Simulation summary

| Formula | Space group | System | Method | Remark | Result |
|---|---|---|---|---|---|
| SrCa | P4/mmm | (110) surface, 17.3 Å film | r2SCAN+D4 | doubtful: it includes the strain energy of another functional's geometry | surface energy σ 0.45 J/m2 |
| cubic perovskite SrTiO₃ | - | neutral Li at an interstitial site, 40-atom supercell, elemental reference states | DFT (PBEsol) | doubtful | E_f 0.77 eV |